DFT results

When the dissociation of aqueous [Fe(C2H6O7P2)(OH)(H2O)3] into H⁺ and [Fe(C2H5O7P2)(OH)(H2O)3]⁻ (ligand, in any protonation state: 1-hydroxyethane-1,1-diphosphonate) is calculated with LC-ωPBE-D3(BJ)/SMD//B3LYP-D4 with no outer waters and a literature proton hydration energy (remark: the same calculation in ωB97M-V/SMD missed its lab check; the method's mean absolute error on like measurements is 4.1 log units), the pKa at 25 °C is 3.4.
We ran ωB97M-V/SMD//B3LYP-D4 with 12 explicit outer waters plus a DLPNO-CCSD(T) correction found without them on the ionization of C3H3O4⁻ to its conjugate base C3H2O4²⁻ and H⁺ in aqueous solution (ligand, in any protonation state: malonate) (remark: the method's mean absolute error on like measurements is 1.0 log units; a structure keeps a stray imaginary mode) and found that its pKa at 25 °C is 5.8.
We ran ωB97M-V/SMD//B3LYP-D4 with 12 explicit outer waters plus a DLPNO-CCSD(T) correction found without them on the aqueous equilibrium C2H4O3 ⇌ C2H3O3⁻ + H⁺ (ligand, in any protonation state: glycolate) (remark: the method's mean absolute error on like measurements is 1.0 log units) and found that its pKa at 25 °C is 3.9.
We ran LC-ωPBE-D3(BJ)/SMD//B3LYP-D4 with no outer waters and a literature proton hydration energy on the aqueous equilibrium [YCl(H2O)7]²⁺ ⇌ [YCl(OH)(H2O)6]⁺ + H⁺ (remark: the same calculation in ωB97M-V/SMD missed its lab check; the method's mean absolute error on like measurements is 4.1 log units) and found that its pKa at 25 °C is 10.3.
When the acid dissociation [In(C2H4NO2)(H2O)4]²⁺ ⇌ [In(C2H4NO2)(OH)(H2O)3]⁺ + H⁺ in water (ligand, in any protonation state: glycinate) is calculated with ωB97M-V/SMD//B3LYP-D4 with 12 explicit outer waters (remark: this method missed its lab check; the method's mean absolute error on like measurements is 1.6 log units), the pKa at 25 °C is 3.6 and the standard Gibbs energy of reaction at 25 °C is 20.8 kJ/mol.
We ran ωB97M-V/SMD//B3LYP-D4 with 12 explicit outer waters plus a DLPNO-CCSD(T) correction found without them on the aqueous equilibrium C2H5NO2 ⇌ C2H4NO2⁻ + H⁺ (ligand, in any protonation state: acetohydroxamate) (remark: the method's mean absolute error on like measurements is 1.0 log units) and found that its pKa at 25 °C is 7.7.
When the aqueous-phase conversion of [PtCl3(H2O)]⁻ to [PtCl3(OH)]²⁻ with release of H⁺ is calculated with PBE0-D3(BJ)/SMD//B3LYP-D4 with no outer waters and a literature proton hydration energy (remark: the same calculation in ωB97M-V/SMD missed its lab check; the method's mean absolute error on like measurements is 4.1 log units), the pKa at 25 °C is 10.8.
We ran ωB97M-V/SMD//B3LYP-D4 with 12 explicit outer waters plus a DLPNO-CCSD(T) correction found without them on the dissociation of aqueous [Zr(O2)(OH)2(H2O)2] into H⁺ and [Zr(O2)(OH)3(H2O)]⁻ (ligand, in any protonation state: peroxide) (remark: the same calculation in ωB97M-V/SMD missed its lab check; the method's mean absolute error on like measurements is 1.9 log units) and found that its pKa at 25 °C is 5.4.
We ran ωB97M-V/C-PCM//B3LYP-D4 with no outer waters and a literature proton hydration energy on the reaction [Ga(C2O4)(H2O)4]⁺(aq) ⇌ [Ga(C2O4)(OH)(H2O)3](aq) + H⁺(aq) (ligand, in any protonation state: oxalate) (remark: the same calculation in ωB97M-V/SMD missed its lab check) and found that its pKa at 25 °C is -6.2.
When the dissociation of aqueous [Ru(HO2)(OH)3(H2O)2] into H⁺ and [Ru(HO2)(OH)4(H2O)]⁻ (ligand, in any protonation state: peroxide) is calculated with r²SCAN-D4/SMD//B3LYP-D4 with no outer waters and a literature proton hydration energy (remark: the same calculation in ωB97M-V/SMD missed its lab check; the method's mean absolute error on like measurements is 4.0 log units), the pKa at 25 °C is 6.3.
When the aqueous-phase deprotonation [Pb(C2H3N3)(H2O)5]²⁺ → [Pb(C2H2N3)(H2O)4]⁺ + H⁺ + H2O (ligand, in any protonation state: 1,2,4-triazole) is calculated with PBE0-D3(BJ)/SMD//B3LYP-D4 with 12 explicit outer waters (remark: the same calculation in ωB97M-V/SMD missed its lab check; the method's mean absolute error on like measurements is 2.2 log units), the pKa at 25 °C is 5.6.
We ran PBE0-D3(BJ)/SMD//B3LYP-D4 with 12 explicit outer waters on the aqueous equilibrium [MoF(OH)3(H2O)2] ⇌ [MoF(OH)4(H2O)]⁻ + H⁺ (remark: the same calculation in ωB97M-V/SMD missed its lab check; the method's mean absolute error on like measurements is 2.2 log units) and found that its pKa at 25 °C is 5.5.
We ran ωB97M-V/SMD//B3LYP-D4 with no outer waters and a literature proton hydration energy on the aqueous equilibrium [Ru(OH)3(H2O)3]⁺ ⇌ [Ru(OH)4(H2O)2] + H⁺ (remark: this method missed its lab check; the method's mean absolute error on like measurements is 4.1 log units) and found that its pKa at 25 °C is 0.1 and its standard Gibbs energy of reaction at 25 °C is 0.8 kJ/mol.
We ran PBE0-D3(BJ)/SMD//B3LYP-D4 with no outer waters and a literature proton hydration energy on the aqueous equilibrium [Cr(C3H4N2)(H2O)5]³⁺ ⇌ [Cr(C3H4N2)(OH)(H2O)4]²⁺ + H⁺ (ligand, in any protonation state: pyrazole) (remark: the same calculation in ωB97M-V/SMD missed its lab check; the method's mean absolute error on like measurements is 4.1 log units) and found that its pKa at 25 °C is -3.0.
When the reaction [Se(OH)3]⁺(aq) ⇌ [SeO(OH)2](aq) + H⁺(aq) is calculated with r²SCAN-D4/SMD//B3LYP-D4 with 12 explicit outer waters (remark: the same calculation in ωB97M-V/SMD missed its lab check; the method's mean absolute error on like measurements is 2.6 log units), the pKa at 25 °C is -2.7.
We ran ωB97M-V/C-PCM//B3LYP-D4 with no outer waters and a literature proton hydration energy on the aqueous equilibrium C6H8N3O2⁻ ⇌ C6H7N3O2²⁻ + H⁺ (ligand, in any protonation state: L-histidinate) (remark: the same calculation in ωB97M-V/SMD missed its lab check) and found that its pKa at 25 °C is 18.7.
When the aqueous equilibrium [Cu(OH)(H2O)5]²⁺ ⇌ [CuO(H2O)4]⁺ + H2O + H⁺ is calculated with r²SCAN-D4/SMD//B3LYP-D4 with no outer waters and a literature proton hydration energy (remark: the same calculation in ωB97M-V/SMD missed its lab check; the method's mean absolute error on like measurements is 4.0 log units; a ligand is largely a radical, so the oxidation state is only formal), the pKa at 25 °C is -5.0.
We ran DLPNO-CCSD(T)/CBS//B3LYP-D4 plus ωB97M-V/SMD solvation with no outer waters and a literature proton hydration energy on the reaction [Pd(OH)3(H2O)3]⁺(aq) ⇌ [Pd(OH)4(H2O)2](aq) + H⁺(aq) (remark: the same calculation in ωB97M-V/SMD missed its lab check; the method's mean absolute error on like measurements is 4.4 log units) and found that its pKa at 25 °C is 3.3.
When the reaction [In(C2O4)(H2O)4]⁺(aq) ⇌ [In(C2O4)(OH)(H2O)3](aq) + H⁺(aq) (ligand, in any protonation state: oxalate) is calculated with r²SCAN-D4/SMD//B3LYP-D4 with no outer waters and a literature proton hydration energy (remark: the same calculation in ωB97M-V/SMD missed its lab check; the method's mean absolute error on like measurements is 4.0 log units), the pKa at 25 °C is 0.7.
When the dissociation of aqueous [Nb(C6H6O7)(OH)3] into H⁺ and [Nb(C6H5O7)(OH)3]⁻ (ligand, in any protonation state: citrate) is calculated with r²SCAN-D4/SMD//B3LYP-D4 with 12 explicit outer waters (remark: the same calculation in ωB97M-V/SMD missed its lab check; the method's mean absolute error on like measurements is 2.6 log units), the pKa at 25 °C is -0.3.
We ran PBE0-D3(BJ)/SMD//B3LYP-D4 with 12 explicit outer waters on the acid dissociation [Ta(OH)3(H2O)3]²⁺ ⇌ [Ta(OH)4(H2O)2]⁺ + H⁺ in water (remark: the same calculation in ωB97M-V/SMD missed its lab check; the method's mean absolute error on like measurements is 2.2 log units) and found that its pKa at 25 °C is -1.3.
When the dissociation of aqueous [TaF4(OH)(H2O)] into H⁺ and [TaF4(OH)2]⁻ is calculated with ωB97M-V/SMD//B3LYP-D4 with no outer waters and a literature proton hydration energy (remark: this method missed its lab check; the method's mean absolute error on like measurements is 4.1 log units), the pKa at 25 °C is -3.8 and the standard Gibbs energy of reaction at 25 °C is -21.5 kJ/mol.
When the dissociation of aqueous [Ge(C2O4)(OH)2(H2O)2] into H⁺ and [Ge(C2O4)(OH)3(H2O)]⁻ (ligand, in any protonation state: oxalate) is calculated with ωB97M-V/SMD//B3LYP-D4 with 12 explicit outer waters (remark: this method missed its lab check; the method's mean absolute error on like measurements is 1.6 log units), the pKa at 25 °C is 1.4 and the standard Gibbs energy of reaction at 25 °C is 8.0 kJ/mol.
When the reaction [VO2(H3PO4)(H2O)3]⁺(aq) ⇌ [VO2(H2PO4)(H2O)3](aq) + H⁺(aq) (ligand, in any protonation state: phosphate) is calculated with ωB97M-V/SMD//B3LYP-D4 with 12 explicit outer waters (remark: this method missed its lab check; the method's mean absolute error on like measurements is 1.6 log units; a species often fell apart among outer waters), the pKa at 25 °C is -2.8 and the standard Gibbs energy of reaction at 25 °C is -15.8 kJ/mol.